First-principles data

Al3B4 (space group Immm) | DFT-r2SCAN | density: 3.17 g/cm3 | energy above the lowest-energy combination of other phases: 106 meV per atom | E_coh per atom: 5.02 eV atom⁻¹ | Fermi-level density of states: 0.15 per eV per atom
Sc8O7N (space group Pmmm) | DFT-r2SCAN | density: 4.57 g/cm3 | energy above the lowest-energy combination of other phases: 70 meV per atom | E_coh per atom: 6.59 eV atom⁻¹ | Fermi-level density of states: 0.41 per eV per atom
YF3 (space group P-3c1) | DFT-r2SCAN | density: 5.28 g/cm3 | energy above the lowest-energy combination of other phases: 27 meV per atom | E_coh per atom: 6.15 eV atom⁻¹ [measured: YF3 (Pnma): density = 5.069 g/cm³, cohesive energy = 6.14 eV per atom (heats of formation)]
monoclinic Zn₁₀Mg₅Ca₃ (space group Cc, #9) | DFT-r2SCAN | density: 4.34 g/cm3 | energy above the lowest-energy combination of other phases: 10 meV per atom | E_coh per atom: 1.86 eV atom⁻¹ | Fermi-level density of states: 0.31 per eV per atom
cubic ZnNiGe (space group F4̄3m, #216) | DFT-r2SCAN | density: 7.47 g/cm3 | energy above the lowest-energy combination of other phases: 49 meV per atom | E_coh per atom: 3.50 eV atom⁻¹ | Fermi-level density of states: 0.42 per eV per atom
Sc3Ga4O10 (space group R-3m) | DFT-r2SCAN | density: 4.85 g/cm3 | energy above the lowest-energy combination of other phases: 93 meV per atom | E_coh per atom: 5.79 eV atom⁻¹ | Fermi-level density of states: 0.07 per eV per atom
15R-ZnS (space group R3m) | r²SCAN+rVV10 | density: 4.18 g/cm3 | energy above the lowest-energy combination of other phases: -570 meV per atom | E_coh per atom: 3.35 eV atom⁻¹ [measured: ZnS (wurtzite, P63mc): density = 4.03 g/cm³; ZnS (zinc blende, F-43m): cohesive energy = 609 kJ/mol]
(NO2)B2F7 (space group C2) | r²SCAN+rVV10 | density: 2.35 g/cm3 | energy above the lowest-energy combination of other phases: 6 meV per atom | E_coh per atom: 4.66 eV atom⁻¹
CsCl-type NiMn | DFT-r2SCAN | density: 7.57 g/cm3 | energy above the lowest-energy combination of other phases: -65 meV per atom | E_coh per atom: 4.23 eV atom⁻¹ | Fermi-level density of states: 0.51 per eV per atom
cubic SnOsRuZr (space group F4̄3m, #216) | r²SCAN+rVV10 | density: 12.49 g/cm3 | energy above the lowest-energy combination of other phases: 23 meV per atom | E_coh per atom: 6.68 eV atom⁻¹
ReGaSi (space group P4/nmm) | DFT-r2SCAN | density: 11.56 g/cm3 | energy above the lowest-energy combination of other phases: -43 meV per atom | E_coh per atom: 5.34 eV atom⁻¹
hexagonal Sn₆SiO₈ (space group P6₃mc, #186) | DFT-r2SCAN | density: 5.24 g/cm3 | energy above the lowest-energy combination of other phases: 45 meV per atom | E_coh per atom: 4.81 eV atom⁻¹
orthorhombic Pt₂NiMnZr₂Sb₃ (space group Imm2, #44) | DFT-r2SCAN | density: 9.46 g/cm3 | energy above the lowest-energy combination of other phases: 37 meV per atom | E_coh per atom: 5.04 eV atom⁻¹ | Fermi-level density of states: 0.32 per eV per atom
Tb4YN3 (space group R-3m) | DFT-r2SCAN | density: 8.09 g/cm3 | energy above the lowest-energy combination of other phases: 46 meV per atom | Fermi-level density of states: 0.35 per eV per atom
rhombohedral SrTiB₂O₆ (space group R3̄, #148) | DFT-r2SCAN | density: 3.73 g/cm3 | energy above the lowest-energy combination of other phases: 2 meV per atom | E_coh per atom: 6.61 eV atom⁻¹
orthorhombic NiLaH₄ (space group Cmcm, #63) | DFT-r2SCAN | density: 5.87 g/cm3 | energy above the lowest-energy combination of other phases: -11 meV per atom | E_coh per atom: 3.54 eV atom⁻¹ | Fermi-level density of states: 0.17 per eV per atom
IrB (space group P-6m2) | DFT-PBEsol | density: 15.85 g/cm3 | energy above the lowest-energy combination of other phases: 21 meV per atom | Fermi-level density of states: 0.43 per eV per atom
monoclinic Gd2O3 (space group C2/m) | DFT-r2SCAN | density: 8.33 g/cm3 | energy above the lowest-energy combination of other phases: 21 meV per atom | E_coh per atom: 7.01 eV atom⁻¹ [measured: density = 8.298 g/cm³ (monoclinic)]
Ge2TeI2 (space group R-3m) | r²SCAN+D4 | density: 5.44 g/cm3 | energy above the lowest-energy combination of other phases: 38 meV per atom
tetragonal lithia (space group I4₁/amd, #141) | DFT-r2SCAN | density: 1.54 g/cm3 | energy above the lowest-energy combination of other phases: 102 meV per atom | E_coh per atom: 3.87 eV atom⁻¹ [measured: Li2O (Fm-3m): density = 2013 kg/m³ (298 K), cohesive energy = 3.99 eV per atom (atomization enthalpy at 298 K, from measured heats, thermochemical cycle)]
rhombohedral ZnCrB₂O₆ (space group R3̄, #148) | r²SCAN+U | density: 4.43 g/cm3 | energy above the lowest-energy combination of other phases: 71 meV per atom
hexagonal Zr₃C₂Cl₂ (space group P6₃/mmc, #194) | DFT-r2SCAN | density: 5.06 g/cm3 | energy above the lowest-energy combination of other phases: -10 meV per atom | E_coh per atom: 6.51 eV atom⁻¹ | Fermi-level density of states: 0.07 per eV per atom
tetragonal InSc₄Ge₃O₄ (space group P4̄m2, #115) | DFT-r2SCAN | density: 4.90 g/cm3 | energy above the lowest-energy combination of other phases: 125 meV per atom | E_coh per atom: 5.68 eV atom⁻¹ | Fermi-level density of states: 0.28 per eV per atom
Sm2Zr3O9 (space group C2) | DFT-r2SCAN | density: 6.54 g/cm3 | energy above the lowest-energy combination of other phases: 54 meV per atom
orthorhombic SiB₂O₅ (space group C222₁, #20) | DFT-r2SCAN | density: 1.96 g/cm3 | energy above the lowest-energy combination of other phases: 53 meV per atom | E_coh per atom: 6.58 eV atom⁻¹
orthorhombic Pd₃S (space group Cmcm, #63) | DFT-r2SCAN | density: 9.24 g/cm3 | energy above the lowest-energy combination of other phases: -5 meV per atom | E_coh per atom: 4.08 eV atom⁻¹ | Fermi-level density of states: 0.25 per eV per atom [measured: Pd3S (Ama2): density = 9.57 g/cm³ (single crystal, calculated from measured cell, X-ray)]
tetragonal Pt₂SeS (space group P4₂/mcm, #132) | r²SCAN+rVV10 | density: 10.47 g/cm3 | E_coh per atom: 4.92 eV atom⁻¹
AgSb2As (space group P4mm) | DFT-r2SCAN | density: 7.28 g/cm3 | energy above the lowest-energy combination of other phases: 129 meV per atom | E_coh per atom: 2.58 eV atom⁻¹ | Fermi-level density of states: 0.35 per eV per atom
rhombohedral Cu₂Pd₂Li (space group R3̄m, #166) | DFT-r2SCAN | density: 8.99 g/cm3 | energy above the lowest-energy combination of other phases: 18 meV per atom | E_coh per atom: 3.74 eV atom⁻¹ | Fermi-level density of states: 0.24 per eV per atom
trigonal Rh₇Os₈Li₆ (space group P3̄m1, #164) | DFT-PBEsol | density: 13.32 g/cm3 | Fermi-level density of states: 0.80 per eV per atom
tetragonal Be₉Sb₂SiTe₈ (space group P4̄m2, #115) | r²SCAN+rVV10 | density: 5.00 g/cm3 | energy above the lowest-energy combination of other phases: 12 meV per atom | E_coh per atom: 3.63 eV atom⁻¹
monoclinic InNiCa₆ (space group P2₁/m, #11) | DFT-r2SCAN | density: 2.55 g/cm3 | E_coh per atom: 2.60 eV atom⁻¹ | Fermi-level density of states: 0.736 per eV per atom